Simulation summary

GGA-PBEsol predicts that the (001) facet of NiAl2 (space group Immm) (4.0 Å slab) has a surface energy σ of 1.66 J/m2.

r2SCAN meta-GGA gives the (100) facet of Rh3Co2Al5 (space group C2/m) (12.0 Å slab) (remark: doubtful: it includes the strain energy of another functional's geometry) a surface energy σ of 2.42 J/m2.

GGA-PBEsol gives the (11-20) facet of Cu2SnBi (space group P-6m2) (6.4 Å slab) a surface energy σ of 0.82 J/m2.

PET-MAD-S 1.6 (machine-learned potential) gives the (111) surface of AuIn2 (space group Fm-3m) (15.5 Å film) a surface energy σ of 0.62 J/m2.